the aqueous cleavage of the Si-Si bond of Si(SiH3)(OH)F-SiH3 (a cluster model of silicon) by HF2⁻, 3 further explicit waters, etchant at 1 mol/L, associative path by DLPNO-CCSD(T)/CBS//B3LYP-D4 plus ωB97M-V/SMD solvation (remark: this method missed its lab check) => relative Gibbs energy of the post-reaction complex (25 °C, separated reactants as zero) -126.5 kJ mol⁻¹
amorphous SiBCN with 8% H (modelled as Si28B24N54C8H10), one HF molecule by rev-vdW-DF2 on r²SCAN+rVV10 geometries (remark: not checked against measurements; the glass is a bond-switching model; for the intact gas, which may also react with the glass) => median lowest-site insertion energy E_ins (5 cells, free-gas reference, negative = bound) -0.72 eV